| Compound | Space group | Case | Theory | Remark | Result |
|---|---|---|---|---|---|
| rutile stannic oxide | - | Pt atom occupying a Sn lattice site, charge +1, spin 1/2, about D2h symmetry | PBEsol on HSE06 geometries | - | net spin on all the O atoms 0.64 electrons; net spin on all the Pt atoms 0.37 electrons; net spin on all the Sn atoms -0.01 electrons |
| H atom on the mixed Al/Co-terminated CoAl(110) surface bearing 6.6 Al(CH3)/nm² | - | 0.91 nm² cell | rev-vdW-DF2 | this method missed its lab check on clean surfaces | formation energy (against H2(g)) -0.47 eV; change in adsorption energy from the clean surface (positive if weaker) 0.27 eV |
| RuO2/o-Hf0.5Zr0.5O2/RuO2 stack in short circuit ((001)-oriented Pca2_1 film, O-terminated (100) electrodes) | - | 8 cation planes thick, ordered alloy, rutile RuO2 strained to fit the film, abrupt single-domain model, polarization counted from cubic fluorite, with 1/2 O added and 1/2 H added for each outermost cation at its top interface, polarized away from the top interface, at the interface that the polarization points away from | r²SCAN+rVV10 | not checked against measurements; the film became distorted at an interface; the film reconstructed here | areal density of contacts from the film's Zr to the electrode's O 3.8 per nm²; shortest length of contacts from the film's Zr to the electrode's O 2.15 Å; mean length of contacts from the film's Zr to the electrode's O 2.43 Å; areal density of contacts from the film's Hf to the electrode's O 2.5 per nm²; shortest length of contacts from the film's Hf to the electrode's O 2.20 Å; mean length of contacts from the film's Hf to the electrode's O 2.26 Å |
| amorphous Ga-Zn-O with Ga:Zn = 1:1 | - | Zn atom (bonded to 4 O at 1.93 to 2.05 Å), defect-free, quenched sample 6 | r²SCAN with semicore states | such values missed their lab check; a learned potential made the glass | quadrupole coupling C_Q of ⁶⁷Zn 19.6 MHz |
| amorphous 3:1:1 indium-gallium-zinc oxide | - | O atom (bonded to 1 In, 1 Ga and 1 Zn; 3.48 Å from the defect) at interstitial H (charge -1; as a hydroxyl; nearest metals Zn at 2.5 Å, In at 2.6 Å, In at 2.6 Å, Ga at 2.6 Å and In at 2.9 Å) | HSE06 on r²SCAN geometries | such values missed their lab check; a learned potential made the glass; metals trap two of the electrons, and in HSE06 such forms are almost never as stable as charge +1; includes a lasting rearrangement of the glass | quadrupole coupling C_Q of ¹⁷O 4.50 MHz |
| quartz (silicon dioxide) | P3221 | P-Ga pair (P_{Si}–Ga_{Si}), charge +1, spin 1/2, about C1 symmetry, nucleus: Si with 4 O at 1.59 to 1.69 Å, 1.69 Å from the atom with the most spin | DD-PBE0 on HSE06 geometries | HSE06, which gave the structure, may spread the hole too far | net spin on the atom (in its Voronoi cell) -0.011 electrons |
| amorphous 3:2:1 indium-gallium-zinc oxide | - | Zn atom (neighbours O at 1.92, 1.97, 1.97 and 2.14 Å; nearest metal Zn at 2.98 Å), defect-free, quenched sample 3 | HSE06 ΔSCF on r²SCAN geometries | not checked against measurements; a learned potential made the glass | core-level Zn 2p binding-energy shift (relative to its element's mean in the defect-free film) -0.10 eV |
| near-interface Ge dangling bond with two O and one Ge back-bonds at GeO2 on Ge(001) (model 2) | - | 1.1 Å into the amorphous GeO2 from interface 1, total charge 0, reaction: Ge-H + H2O → Ge-OH + H2 | HISS | one path at one site in one model; an end point may not be fully relaxed; not checked against measurements | energy of the initial state relative to the neutral passivated site alone and H2O in the gas 0.00 eV |
| amorphous In-Ga-Zn oxide (In:Ga:Zn = 1:4:1) | - | O atom (neighbours Ga at 1.84 Å (which has 4 O), Zn at 2.04 Å (5 O), Ga at 2.18 Å (5 O), In at 2.27 Å (6 O)), defect-free, quenched sample 5, 1 eV broadening, energy scale calibrated to ZnO's measured peak | r²SCAN with half a core hole | such values missed their lab check; a learned potential made the glass | onset of the O K-edge absorption (where the cross-section reaches 0.25 Mb) 532.37 eV; centroid of the O K-edge absorption (over 528 to 548 eV) 538.75 eV; peak energy of the O K-edge absorption (1st of 2 peaks) 534.4 eV; peak energy of the O K-edge absorption (2nd of 2 peaks) 538.6 eV |
| rutile (titania) | - | Ga atom occupying a Ti lattice site, net spin 2 μB at charge +1 and 1 μB at charge 0 | DD-r²SCAN | depends on the cell's size; from an extrapolated curve; such values missed their lab check | relaxation energy (charge +1, from the geometry of charge 0) 1.11 eV; Huang Rhys factor (charge +1, from the geometry of charge 0) 32 |
| amorphous In-Ga oxide (In:Ga = 1:1) | - | In atom (bonded to 5 O and 1 H; to 6 O without the defect; 2.42 Å from the defect) at an O vacancy holding one H (charge -1; as H on metal; the missing O was bonded to 3 In and 1 Ga; nearest metals In at 1.6 Å, Ga at 1.7 Å, In at 2.4 Å, In at 2.4 Å and Ga at 3.6 Å) | LAK on r²SCAN geometries | such values missed their lab check, which had only other elements; a learned potential made the glass; metals trap two of the electrons, and in HSE06 such forms are almost never as stable as charge +1; the sign means little, as η is near 1 | quadrupole coupling C_Q of ¹¹⁵In 209 MHz |
| aqueous Al-As scission with H3PO4 as the etching species (AlCl2(H2O)-AsH2 cluster for AlAs) | - | 3 further explicit waters, etchant at 1 mol/L, a path on which the metal first binds the new group | LC-ωPBE-D3(BJ)/SMD//B3LYP-D4 | this method missed its lab check; includes the metal's uptake of water; the metal may hold too few waters | Gibbs energy of the reactant complex relative to the separated reactants (25 °C) -7.4 kJ/mol; Gibbs energy of the first transition state relative to the separated reactants (H transfer, 25 °C) 5.3 kJ/mol; Gibbs energy of the first intermediate relative to the separated reactants (with the bond whole and no new group other than water on the metal, 25 °C) -74.7 kJ/mol; Gibbs energy of the second transition state relative to the separated reactants (Al-O forms, 25 °C) -25.1 kJ/mol; Gibbs energy of the second intermediate relative to the separated reactants (with the bond whole and a new group other than water on the metal, 25 °C) -96.5 kJ/mol; Gibbs energy of the third transition state relative to the separated reactants (Al-As breaks, 25 °C) -85.9 kJ/mol |
| gaseous PClBr2 | - | name: dibromochlorophosphine | binary-encounter-Bethe (BEB) theory on G0W0 levels//ωB97X-D3(BJ) | not checked against measurements | electron-impact ionization rate coefficient (Maxwellian electrons, kT = 2 eV) 4.4e-16 m³/s; electron-impact ionization rate coefficient (Maxwellian electrons, kT = 3 eV) 3.7e-15 m³/s; electron-impact ionization rate coefficient (Maxwellian electrons, kT = 5 eV) 2.4e-14 m³/s; electron-impact ionization rate coefficient (Maxwellian electrons, kT = 10 eV) 1.2e-13 m³/s |
| the reaction cyclo[C(CH3)(SiI)CHCHCHCH]* → cyclo[C(CH3)(Si)CHCHCHCH]* + I* on Si-terminated HfSi(210) (axes b < c < a) | - | - | RPBE//rev-vdW-DF2 | no saddle, as the path falls straight to the products | energy of the proposed path's top above the adsorbed reactant 0.21 eV |
| amorphous 5:1:6 indium-gallium-zinc oxide | - | O atom (neighbours Zn at 1.96 Å (which has 4 O), Zn at 1.98 Å (4 O), Zn at 2.03 Å (4 O), In at 2.20 Å (5 O); 2.44 Å from the defect) at an O vacancy (charge 0; the missing O was bonded to 2 In and 2 Zn; nearest metals In at 1.6 Å, In at 1.9 Å, Zn at 2.3 Å, Zn at 2.7 Å and Zn at 2.9 Å) | LAK ΔSCF on r²SCAN geometries | not checked against measurements; a learned potential made the glass | core-level O 1s binding-energy shift (relative to its element's mean in the defect-free film) 0.53 eV |
| clean silicon (111) surface with its 2×2 adatom–rest-atom reconstruction | - | surface Si atom (bonded to 3 Si, and to Mo of the adsorbate; 1.2 Å below the adsorbate-free surface's top heavy atom) beside reacted MoO2Cl2 (split into ClMoO2 (on Si) and Cl (on Si)), coverage 0.65 per nm² | r²SCAN+rVV10 | the real surface's full reconstruction is left out; other products may be lower | shortest bond length Si-Si 2.37 Å; longest bond length Si-Si 2.39 Å; bond length Si-Mo (to the adsorbate) 2.47 Å |
| AlN(10-10) surface with one NH2 bonded to each topmost Al atom and one H to each topmost N atom | - | reaction N-H* + AlH3(NEtMe2) → N-AlH2(NEtMe2)* + H2 (first ligand exchange), 0.93 nm² cell | RPBE//r²SCAN+rVV10 | r2SCAN+rVV10 missed its lab check on barriers; a higher saddle may lie on the way | activation barrier (from the adsorbed state) 1.06 eV; transition-state energy (relative to the separated reactants) 1.06 eV; reverse barrier (from the adsorbed products) 0.93 eV |
| bare β-Si3N4(0001) | - | C atom (in C5H5; bonded to H and 2 C, and to Si of the surface) of reacted MgCp2 (split into C5H5Mg (on N and Si) and C5H5 (on Si)), coverage 0.67 per nm² | HSE06 ΔSCF on r²SCAN+rVV10 geometries | its lab check passed, but had no case like this; the surface is metastable, as it has a lower form; other products may be lower | core-level C 1s binding energy (from the vacuum level of the adsorbate-free surface, calibrated to one measured line) 289.56 eV |
| zinc-blende GaAs | F-43m | As on Ga's site next to As on Ga's site, charge +2, atom: Ga with 4 As at 2.42 to 2.50 Å, 4.1 Å from the defect | HSE06 ΔSCF on r²SCAN geometries | such values missed their lab check, which had only other elements; one k-point can split like atoms by about 0.3 eV | core-level Ga 2p binding-energy shift (relative to the perfect crystal) 0.64 eV |
| α-Al2O3 | R-3c | interstitial Ag, net spin 0 μB at charge +1 and 1 μB at charge 0 | DD-r²SCAN + one-dimensional multiphonon theory with HSE06 coupling | the same atoms are lower as another defect; one charge is never the lowest (negative U); from an extrapolated curve; near or past the s-wave limit, so it only shows fast capture; such values missed their lab check badly, and real capture can be far faster | direct multiphonon capture cross-section at 300 K (electron capture at charge +1) 3.5e-12 cm² |
| planar-constrained hexagonal h-Al0.75Sc0.25N doped with Si on 6.25% of cation sites and charge-balanced by 2.08% cation vacancies | - | clamped to the wurtzite phase's (0001) plane at +1% biaxial strain, one quasi-random Al32Sc12Si3N48 cell | r²SCAN+rVV10 | - | effective coordination number of Al 3.7; mean bond length of Al 1.874 Å; effective coordination number of Sc 4.5; mean bond length of Sc 2.052 Å; effective coordination number of Si 3.3; mean bond length of Si 1.720 Å |
| H-covered 4H-SiC(11-20) | - | reaction SiH4(g) + H* → SiH3* + H2(g) (exchange with a surface group; the molecule's Si atom gives one of its own H atoms to the leaving group, and takes the surface's) at a surface Si atom, 1.07 nm² cell | r²SCAN+rVV10 | not checked against measurements | adsorption energy before reaction (negative if bound) -0.19 eV; reaction energy (from the separated reactants to the separated products) 0.18 eV; reaction energy (from the separated reactants to the adsorbed products, before desorption) 0.17 eV; desorption energy of the gaseous product 0.00 eV |
| gaseous IrCp(vtms) | - | name: (cyclopentadienyl)(vinyltrimethylsilane)iridium | ωB97M-V//ωB97X-D3(BJ) | - | Ir 5d share of the extra electron's orbital in the rearranged anion 56 %; C 2p share of the extra electron's orbital in the rearranged anion 34 %; root-mean-square radius of the extra electron's orbital in the rearranged anion 1.9 Å |
| reaction Sc(MeCp)3(g) + SiH3Cl(g) → ScSi(s) + 3 cyclo[C(CH2)CHCHCHCH](g) + 5/2 H2(g) + HCl(g) | - | - | optB88-vdW//rev-vdW-DF2 | this method missed its lab check, putting depositions too far uphill | electronic reaction energy 6.27 eV; reaction free energy with each gas at 1 bar (200 °C) 2.80 eV; reaction free energy with each gas at 1 bar (300 °C) 2.19 eV; reaction free energy with each gas at 1 bar (400 °C) 1.58 eV |